First-principles data

Crystal, Space group, Case, Theory, Remark, Conduction-band effective mass [m₀], measured
ZrP2O6H2, "P-3m1, no. 164", biaxially strained by -0.8% in the (0001) plane, rev-vdW-DF2, -, 1.06, -
Rb3CrH6, Fm-3m, -, r²SCAN, -, 0.62, -
AgGaP2Se6, P-31c, "+1% biaxial strain in the (0001) plane, other dimensions held", rev-vdW-DF2, -, 0.16, -
K2NiF4-type Ca2SiO4, I4/mmm, at 16 GPa, rMS-RPBEl, -, 0.60, -
Cu2CaGeTe4, I-42m, -, r²SCAN-L, doubtful, 0.56, -
LaTaO4, "Pbca, no. 61", "+2.4% (001) biaxial strain, out-of-plane dimension fixed", GGA-PBEsol, -, 0.77, -
ordered Mg0.75Cd0.25F2, "Cmmm, no. 65", biaxially strained by +1.5% in the (100) plane, r²SCAN, -, 0.59, -
K2CaI4, I4/mmm, -, GGA-PBEsol, -, 0.44, -
KClF6, "R-3m, no. 166", biaxially strained by +1.6% in the (11-20) plane, r²SCAN, doubtful: two programs disagree under PBEsol, 1.86, -
Hf2Te3OCl4, "Cm, no. 8", -, r²SCAN+D3(BJ), -, 0.95, -
ordered Sc0.6In0.2Al0.2N, "R3m, no. 160", pressure: 6 GPa, r²SCAN, -, 0.49, -
RbAu2PSe4, I222, +2.25% biaxial strain in the (001) plane, r²SCAN, doubtful, 0.37, -
PbHgZn2Te2Se2, P1, -, HSE, -, 0.29, -
ordered CuGa0.5Al0.5SSe, "C2, no. 5", -, r²SCAN, -, 0.18, -
CH8N4O4Te, P-1, +2% biaxial strain in the (100) plane, rVV10, -, 1.06, -
In2O3, C2/m, +3% biaxial strain in the (001) plane, GGA-PBEsol, -, 0.13, unstrained In2O3 (Ia-3): electron mass 0.3 m_e (density-of-states)
Cs2LiRhF6, "Fm-3m, no. 225", -, GGA-PBEsol, -, 2.51, -
Cd3GeS3Te, "Amm2, no. 38", biaxially strained by -3% in the (001) plane, HSE, -, 0.37, -
COTe, "R3m, no. 160", -, HLE17, doubtful, 1.90, -
ordered Sn0.5Si2.5N4, "F-43m, no. 216", -, GGA-PBEsol, -, 0.47, -
Sr2TeSe2, "I4/mmm, no. 139", pressure: 2 GPa, rMS-RPBEl, -, 0.32, -
InGa4PSb4, I-4, -, SCAN+rVV10, doubtful: the gap is so narrow that the bands may be inverted, 0.02, -
ordered Sc0.25Ga0.5Al0.25N, "Pm, no. 6", -, DFT-LDA, -, 0.28, -
MgCdBe2Se4, P3m1, -, WC, -, 0.17, -
NaCuCdS2, "P3m1, no. 156", pressure: 6 GPa, TASK, -, 0.28, -
Cd6S2Se3Te, "Pm, no. 6", +1.6% [001] uniaxial strain, GLLB-SC, -, 0.11, -
SiO2, P6322, -3% uniaxial strain along [1-100], r²SCAN, doubtful: the cell's symmetry or starting geometry may have kept it from a lower structure, 0.56, "SiO2 (amorphous): electron mass 0.5 m_e (film, tunnelling effective mass, thermally grown thin oxide, Fowler-Nordheim tunnelling)"
open-framework Si (Si24), -, +1.6% [001] uniaxial strain, DFT-LDA, doubtful: the result may have an error that comes from the set-up or the analysis, 0.28, unstrained Si (phase not stated): electron mass 0.19 m_e (lowest value of the anisotropic mass)
ordered AlP0.5Sb0.5, "I-42d, no. 122", -2.4% [100] uniaxial strain, MS1, -, 0.34, -
ZnAs2Te, "R3m, no. 160", biaxially strained by -0.5% in the (0001) plane, HSE06+D3, doubtful: the result may have an error that comes from the set-up or the analysis, 0.33, -
ordered Ge0.1875Si0.8125, "R3m, no. 160", -, GGA-PBEsol, -, 0.26, -
SbCr2AlO6, R3, -, r²SCAN+rVV10, doubtful, 1.67, -